Computed values

| Compound | Space group | Case | Theory | Average lattice constant a (per host unit cell) [Å] |
|---|---|---|---|---|
| Mo | Im-3m | ordered substitutional alloy with Sb occupying 1/16 of the Mo sites, neutral Mo<sub>15</sub>Sb supercell, space group Pm-3m | r²SCAN | 3.167 |